Calculated properties

According to r2SCAN+rVV10, the etch step (*Ge)(*Si)GeF2 + H(g) → (*Ge)GeHF2 + *Si• (H• breaking the Ge-Si back bond, from the Ge side; once the site has reacted with 1 F2) on Si$_{0.5}$Ge$_{0.5}$(100)-(2×1):F (one F per dimer atom) (at a site with one Ge that starts bonded to F at 1.72, F at 1.78, Si at 2.40 and Ge at 2.43 Å, whose 2.40 Å bond breaks, 1.22 nm² cell) (remark: its k-points omit Γ, so the gap may be too wide; one random arrangement of the alloy) has a slab HOMO energy vs. vacuum before the reaction step of -7.05 eV and an energy of the lowest unoccupied state of the initial slab, referenced to vacuum of -5.56 eV.

At the CCSD(T)//ωB97X-D3(BJ) level, vapor-phase SiHCl insertion into a bond of WCl$_5$ producing W(SiHCl$_2$)Cl$_4$ (remark: the same calculation in ωB97M-V missed its lab check on transition metals' reaction enthalpies; strong spin-orbit coupling is left out; the bond is only partly broken in the product) shows a ΔH of reaction at 298 K of -214.2 kJ mol⁻¹.

According to rev-vdW-DF2, IrF$_6$ adsorbed on (110)-oriented, Al/Ir-terminated IrAl after prior adsorption of 9.8 F atoms per nm² (surface cell area 1.02 nm²) (remark: the surface itself rearranges; an adsorbed state may be short-lived; it may split as it lands; the layer has a lower arrangement that the search missed; the search may have missed a lower arrangement of the layer; may include a further rebuilding of the surface) has an adsorbate net charge from Bader charge analysis of -2.33 e, an adsorbate-induced work function change of 0.54 eV and a highest unscaled harmonic adsorbate frequency ω$_{max}$ of 647 cm-1.

According to r2SCAN on HSE06 geometries, the S$_{\mathrm{O}}$–V$_{\mathrm{O}}$ center in beta-gallium(III) oxide (charge +1, spin 1/2, on the O site with 3 Ga at a mean 1.91 Å and the O site with 3 Ga at a mean 1.91 Å, about C1 symmetry, nucleus: Ga with 5 O at 1.90 to 2.02 Å, 3.54 Å from the atom with the most spin) (remark: this charge is never the stable one; the isotropic part lacks core polarization; in a test radical the isotropic part was over 25% off the all-electron value) has an A$_{iso}$(⁶⁹Ga) of 116 MHz and an axial hyperfine coupling constant b of ⁶⁹Ga (with A∥ = a + 2b) of 6.31 MHz.

According to r2SCAN+rVV10, Hf$_{0.5}$Zr$_{0.5}$O$_2$, tetragonal, S.G. P42/nmc, cation sites 12.5% Sc and 6.25% W (σ = 0, single SQS configuration, Hf$_{13}$Zr$_{13}$Sc$_4$W$_2$O$_{64}$) (remark: the tetragonal cell is distorted, and is tetragonal only on average) has a volume/cation of 33.54 Å3.

At the r2SCAN+rVV10//rev-vdW-DF2 level, SiH$_3$CH$_3$* dissociation to SiH$_2$CH$_3$* and H* on Mo/Si-terminated t-MoSi$_2$(110) (remark: the same calculation in rev-vdW-DF2 missed its lab check; an earlier saddle may be higher; the top lies below the separated reactants or products) shows a forward activation barrier from the adsorbed reactant of 0.02 eV and an apparent activation energy relative to the gas-phase reactant of -1.45 eV.

According to PBEsol at r2SCAN's lattice, Si on In's site in CuAu-I ordered InGaAs2 in P-4m2 (In and Ga in alternate (001) planes (the real alloy is mostly random), charge +1, D2d symmetry, local vibrational mode: the highest of 2) has a harmonic mode frequency ω (64-site supercell, Brillouin zone sampled at one point) of 350 cm-1.

At the RPBE//r2SCAN+rVV10 level, the reaction O-H* + ZrCp(NMe2)3 → O-Zr(C5H5)(NMe2)2* + HNMe2 (first ligand exchange) on OH-covered bixbyite In$_2$O$_3$(111), bridging OH site density 3.4 per nm² (1.78 nm² surface cell) (remark: r2SCAN+rVV10 missed its lab check on barriers; a barrierless path may exist; the path ends above the lowest product, and the step's own rise may be far lower) shows an overall activation energy, largest rise from any state to a later one, with desorption included of 1.33 eV.

At the LC-ωPBE-D3(BJ)/SMD//B3LYP-D4 level, the breaking of the Si-O bond in a cluster model of SiO$_2$, SiF$_3$-OSiH$_3$, on reaction with HF$_2$⁻ in the aqueous phase (2 additional explicit H₂O, etchant at 1 mol L⁻¹, alternative pathway (associative) rather than the lowest found) (remark: this method missed its lab check; rough, as a constrained structure stands in for a saddle) shows an activation free energy at 25 °C (largest rise from the reactants or any earlier minimum) of 31.4 kJ mol⁻¹.

At the harmonic transition-state theory on r2SCAN+rVV10//rev-vdW-DF2 level, the reaction SiCl4* → SiCl3* + Cl* on Si-terminated C54-TiSi2(111) precovered with 13.2 F per nm² (1.36 nm² cell) (remark: the same calculation in rev-vdW-DF2 missed its lab check on clean surfaces' barriers; the surface itself rearranges; the layer rearranges into a lower form than its reference; the layer has a lower arrangement that the search missed; the barrier may be too high, as the path starts above the reactants' lowest state; counts from the reactant's rearranged layer; the top may be too high, as its layer is in a higher form than the reactant's; the search may have missed a lower arrangement of the layer; may include a further rebuilding of the surface; the layer is metastable; may be too fast, as any rise to the separated fragments isn't counted) shows a log10 k$_f$(200 °C) in s⁻¹ of -18.4, a log10 k$_f$(300 °C) in s⁻¹ of -13.1 and a log10 k$_f$(400 °C) in s⁻¹ of -9.4.

According to TASK on r2SCAN geometries, F-43m GaP containing 7.7×10²⁰ cm⁻³ of B_Ga defects (3.12% of Ga sites) (neutral dopants in a periodic supercell, undoped r2SCAN lattice parameters, without SOC) (remark: not checked against measurements) has a doping-induced valence band edge shift (aligned at the host cores) of 0.011 eV, a VBM spectral weight of 98 %, an atom-projected weight of B at the valence band edge E$_V$ of 0.4 %, a dopant-induced CB edge shift (host-core reference) of -0.046 eV, a spectral weight retained by the conduction band edge of 91 % and a CBM weight on B of 2.6 %.

At the HSE level, the N$_{\mathrm{O}}$–N$_{\mathrm{O}}$ center in rutile tin dioxide (charge 0, spin 1, about C2h symmetry, nucleus: Sn with 5 O at 2.04 to 2.08 Å and 1 N at 2.11 Å, 2.11 Å from the atom with the most spin, mean of 4 alike) shows a Voronoi spin population of the atom of -0.005 electrons, a spin-up minus spin-down s occupation in the atom's PAW sphere of -0.008 electrons, a site-projected net spin of p character (PAW sphere) of -0.009 electrons, a d-projected spin magnetization within the atom's PAW sphere of 0.002 electrons and a f-projected spin magnetization within the atom's PAW sphere of 0.004 electrons.

According to HSE, the Mg$_{\mathrm{B}}$–H$_{\mathrm{i}}$ center in hexagonal boron nitride (at the measured lattice, charge +1, C1 but nearly Cs symmetry, local vibrational mode: the only one, mainly a stretch of N-H) has a harmonic wavenumber of 3446 cm-1.

According to r²SCAN, F-43m InSb containing 4.5×10²⁰ cm⁻³ of Si_In defects (3.12% of In sites) (non-SOC calculation, ordered array of charge-neutral dopants, undoped r2SCAN+rVV10 cell parameters) (remark: not checked against measurements; the sampled k-points may miss some valleys) has a Fermi level relative to the conduction band minimum of the undoped host at the same electron concentration with a jellium background of 0.938 eV.

At the rev-vdW-DF2 level, an ordered monolayer of the alcohol C8H18O (R-OH → RO* + ½ H2, R = octyl) on pristine Au(111) (molecules packed at 4.58 per nm², 1 to a cell) (remark: this kind of calculation missed its lab check; such changes were mostly too negative; without the herringbone reconstruction) shows a WF shift vs. uncoated substrate of -0.84 eV.

At the r²SCAN level, an O atom (bonded to 4 In at 2.07 to 2.37 Å) in amorphous InGaZnO_x (In/Ga/Zn molar ratio 4/1/1) (defect-free, melt-quenched sample 7) (remark: such values missed their lab check; a learned potential made the glass) shows a ¹⁷O NMR quadrupolar coupling parameter C_Q of 3.02 MHz and a η$_Q$ of 0.74.

According to r2SCAN+rVV10, a Ni atom (in a molecule with no bond to the surface; bonded to 4 O) of intact adsorbed Ni(acac)2 on low-cristobalite SiO$_2$ (101) facet terminated by single silanols at 4.9/nm² (adsorbate coverage of 0.61 per nm²) has a Ni-O bond length (min) of 1.82 Å, a length of the longest nickel–oxygen bond of 1.84 Å and a height along the surface normal, measured from the adsorbate-free slab's topmost heavy atom of 1.8 Å.

According to ωB97X-D3(BJ), gaseous V(O)Et3⁺ (doublet, rearranged, cation of: triethyloxovanadium) has a net atomic charge of vanadium in the Hirshfeld scheme of 0.47 e, a net atomic charge of oxygen in the Hirshfeld scheme of -0.25 e, a Hirshfeld ρ$_s$(V) of 1.03 and a Hirshfeld ρ$_s$(O) of -0.09.

According to LAK with a full core hole on r2SCAN geometries, an O atom (neighbours Zn at 1.83 Å (which has 3 O), Zn at 1.96 Å (4 O), Zn at 2.02 Å (4 O), In at 2.40 Å (6 O); 2.82 Å from the defect) at an O vacancy (charge +2; the missing O was bonded to 1 Ga and 3 Zn; nearest metals Zn at 2.2 Å, Ga at 2.2 Å, Zn at 2.2 Å, Zn at 2.6 Å and Ga at 3.2 Å) in amorphous InGaZnO_x (In/Ga/Zn molar ratio 2/1/3) (1 eV broadening, energies calibrated against the measured ZnO peak) (remark: such values missed their lab check; a learned potential made the glass; includes a lasting rearrangement of the glass) has an O K-edge NEXAFS peak position (5th of 6) of 543.8 eV and an O K-edge NEXAFS peak position (6th of 6) of 546.1 eV.

According to PW6B95-D3(BJ)//ωB97X-D3(BJ), the gas-phase proton-transfer reaction MoCl$_2$F$_2$ + HF → MoClF$_3$ + HCl (remark: the same calculation in ωB97M-V missed its lab check on activation energies) has an activation enthalpy at 298 K relative to the separated reactants on the triplet surface of 43.1 kJ mol⁻¹.

At the DD-r2SCAN level, the V$_{\mathrm{C}}$–H$_{\mathrm{i}}$ center in cubic diamond (carbon) (net spin moment: 2 μB for charge -1, 1 μB for charge -2) shows a total mass-weighted distortion ΔQ (-1/-2) of 0.38 amu^½ Å and a maximum atomic displacement between charge states -1 and -2 of 0.07 Å.

According to collision-limit rate theory on r2SCAN-D4//ωB97X-D3(BJ), WH$_3$(O)F + BH$_3$ → WH$_4$(O) + BH$_2$F (gas-phase ligand exchange) (remark: not checked against measurements; no saddle was found, and the real rate may be far lower) has an upper limit to log₁₀ k at 100 °C (high-pressure limit, k in cm³ molecule⁻¹ s⁻¹) of -16.0, an upper limit to log₁₀ k at 200 °C (high-pressure limit, k in cm³ molecule⁻¹ s⁻¹) of -14.4, an upper limit to log₁₀ k at 300 °C (high-pressure limit, k in cm³ molecule⁻¹ s⁻¹) of -13.3 and an upper limit to log₁₀ k at 400 °C (high-pressure limit, k in cm³ molecule⁻¹ s⁻¹) of -12.6.

According to r2SCAN+rVV10, a shorted metal-ferroelectric-metal structure of Pca2_1 ZrO$_2$(001) with B-terminated TiB$_2$(0001) as top and bottom electrodes (8-cation-layer monodomain film, abrupt interfaces, AlB$_2$-type TiB$_2$ electrodes strained to match, cubic fluorite as the polarization reference) (remark: this method missed its lab check; includes any change in the interface's bonding) has a change in electron Schottky barrier height on polarization reversal (P away from minus toward the electrode) of -0.67 eV and an effective screening length of the metal–ferroelectric interface of -0.046 Å.

According to RPBE//r2SCAN+rVV10, the ligand transfer F* + SiCl2(CH3)2 → Cl* + SiFCl(CH3)2, which hands Cl to a top Hf atom (originally bonded to 6 F) on amorphous HfOF2 (1.39 nm² cell) (remark: not checked against measurements; one site of one small amorphous model) has a ΔE$_{min}$ of the bound states found relative to the separated reactants of -0.12 eV and a reaction energy from the most strongly bound state found to the separated products of 0.01 eV.